Computed values

compound	system	functional	remark	A_iso(³¹P) [MHz]	³¹P anisotropic hyperfine coupling constant b (A∥ = a + 2b) [MHz]
gallium phosphide (GaP)	Pt atom occupying a Ga lattice site, charge +1, spin 1, about Cs symmetry, nucleus: P with 1 Pt at 2.34 Å and 3 Ga at 2.38 to 2.39 Å, 2.34 Å from the atom with the most spin	DFT-HSE06	the ground state is unsure; the isotropic part lacks core polarization	110	41.1
indium phosphide (InP)	S atom occupying a P lattice site complexed with a vacancy on the In sublattice, charge 0, spin 1, about Cs symmetry, nucleus: P with 3 In at 2.52 to 2.53 Å, 3.99 Å from the atom with the most spin	r2SCAN on HSE06 geometries	the ground state is unsure; the isotropic part lacks core polarization	132	11.6